Calculated properties

According to rev-vdW-DF2, the band of the O-C stretch of CH2 bonded to C and O (mixed with the rock of CH3 bonded to C; the 2nd highest in wavenumber of 3 such; one mode per cell) at the reacting site after the step O-H* + Hf(OEt)4 → O-Hf(OEt)3* + EtOH on α-cristobalite SiO2(101) surface with 4.9 single silanol groups per nm² (simulation cell of 1.6 nm²) (remark: not checked against measurements; the product may have lower forms) has an infrared band strength per cell for out-of-plane polarisation of 0.1 km/mol.